{"compound": "triclinic Au6Cu2Zn", "space_group": "P-1", "method": "vdW-DF3-opt1", "remark": "doubtful: the cell and its end members may not have kept one structure", "energy of mixing from Au2Cu and Au2Zn in the C2/m structure [meV/atom]": -7.201}